{"compound": "SbGaSeTe2", "space_group": "R3m, No. 160", "method": "LDA", "enthalpy of formation [eV per atom]": -0.2}
{"compound": "GeGa2Se4", "space_group": "R-3m, No. 166", "method": "rev-vdW-DF2", "enthalpy of formation [eV per atom]": -0.4}